Simulation summary

formula  space group  system  method  remark  result
HfSnSe2Te2  P3m1  -  r2SCAN+rVV10  -  ρ 6.807 g/cm3; mean nearest-neighbor separation 2.773 Å; lattice constant a 3.914 Å; cell parameter along the c axis 13.06 Å; average Sn-site bond length (6 nearest neighbors) 2.820 Å
Fe3Ir3AsP2  Pm  -  DFT (PBE)  -  ρ 12.21 g/cm3; mean nearest-neighbor separation 2.293 Å; lattice constant a 6.050 Å; b lattice parameter 3.685 Å; cell parameter along the c axis 6.092 Å; conventional-cell β 118.0 deg
Sr2OBr2  Cmmm  -  r2SCAN meta-GGA  -  ρ 4.361 g/cm3; mean nearest-neighbor separation 2.795 Å; lattice constant a 5.500 Å; b lattice parameter 13.62 Å; cell parameter along the c axis 3.568 Å; average Br-site bond length (12 nearest neighbors) 3.458 Å
AlSnTe2  P4/mmm  -  r2SCAN meta-GGA  -  ρ 5.767 g/cm3; mean nearest-neighbor separation 3.051 Å; lattice constant a 4.350 Å; cell parameter along the c axis 6.102 Å; average Al-site bond length (6 nearest neighbors) 3.067 Å
W3TiS3Se5  P3m1  -  PBE+D3(BJ)  -  ρ 7.886 g/cm3; mean nearest-neighbor separation 2.473 Å; lattice constant a 3.265 Å; cell parameter along the c axis 24.86 Å; average Ti-site bond length (6 nearest neighbors) 2.466 Å
Mg2Zn2S3Se  P1  P1 site ordering, fraction of unlike pairs = 50%  r2SCAN meta-GGA  -  ρ 3.368 g/cm3; mean nearest-neighbor separation 2.379 Å; lattice constant a 6.840 Å; b lattice parameter 7.900 Å; cell parameter along the c axis 7.915 Å
LiBiPb2O6  P4/mmm  -  DFT (PBE)  -  ρ 7.858 g/cm3; mean nearest-neighbor separation 2.294 Å; lattice constant a 4.213 Å; cell parameter along the c axis 8.647 Å; average Pb-site bond length (6 nearest neighbors) 2.156 Å
Mn5NiO8  R-3m  -  DFT (PBE)  not the ground state  ρ 4.950 g/cm3; mean nearest-neighbor separation 1.991 Å; lattice constant a 6.055 Å; cell parameter along the c axis 14.62 Å; average distance from the Mn site to its first coordination shell 2.018 Å
YZn3C2  P6/mmm  -  DFT (PBE)  -  ρ 6.476 g/cm3; mean nearest-neighbor separation 2.380 Å; lattice constant a 5.241 Å; cell parameter along the c axis 3.332 Å; average Y-site bond length (20 nearest neighbors) 3.104 Å
HfLu  P-6m2  -  DFT (PBE)  -  ρ 11.69 g/cm3; mean nearest-neighbor separation 3.246 Å; lattice constant a 3.328 Å; cell parameter along the c axis 5.233 Å; average Lu-site bond length (12 nearest neighbors) 3.287 Å
Mg2SnSe3  P-3m1  -  DFT (PBE)  -  ρ 4.786 g/cm3; mean nearest-neighbor separation 2.819 Å; lattice constant a 4.024 Å; cell parameter along the c axis 9.999 Å; average Mg-site bond length (6 nearest neighbors) 2.788 Å
PbGe3S4  Cm  -  DFT (PBEsol)  -  ρ 5.439 g/cm3; mean nearest-neighbor separation 2.441 Å; lattice constant a 11.45 Å; b lattice parameter 7.678 Å; cell parameter along the c axis 4.047 Å; conventional-cell β 108.2 deg